Within PBE, hexagonal Nb5Si3 in P63/mcm (remark: doubtful: the average over energy may be far from the value at the Fermi level itself, and can even change the other way) is found to have a DOS near E_F (about ±0.4 eV) of 0.687 states/eV per atom.
Within PBE+D3(BJ), hexagonal WMo2TaSe8 in P-6m2 (remark: doubtful) is found to have a DOS near E_F (about ±0.4 eV) of 0.200 states/eV per atom.
rhombohedral WNbCrN3 in R32 was studied in LDA, where its DOS near E_F (about ±0.4 eV) equals 0.564 states/eV per atom, its spin polarization around the Fermi energy equals 17.18 % and its maximum site-projected spin moment equals 0.684 μB.
Within PBE+D3(BJ), hexagonal WTi2ReS8 in P-6m2 (+1.6% biaxial strain in the (0001) plane, other dimensions held) (remark: doubtful: the average over energy may be far from the value at the Fermi level itself, and can even change the other way) is found to have a DOS near E_F (about ±0.4 eV) of 0.367 states/eV per atom and a spin polarization around the Fermi energy of 6.86 %.
Within PBE, hexagonal YCo3AlSi in P63/mmc (remark: doubtful) is found to have a DOS near E_F (about ±0.4 eV) of 0.816 states/eV per atom.
tetragonal Pb3CdTe4 in I4/mmm was studied in PBEsol, where its DOS near E_F (about ±0.4 eV) equals 0.261 states/eV per atom and its relative energy vs. P4/mmm ordering equals -2.409 meV per atom.
HfTi2NbSi8 in Amm2 was studied in LDA, where its DOS near E_F (about ±0.4 eV) equals 0.342 states/eV per atom.
Within PBE+D3(BJ), orthorhombic SbB7N8 in Imm2 (on the lattice of AlB7N8) is found to have a DOS near E_F (about ±0.4 eV) of 0.169 states/eV per atom.